Computed values

[DFT-PBEsol] Li2SrAg2P2 (R-3m, #166), (10-11) face, 7.4 Å slab: conduction band minimum below the vacuum level = 3.17 eV
[DFT-r2SCAN] HfGaS (P4/nmm), neutral S interstitial, 48-atom cell, from the pure elements: E_form = 1.37 eV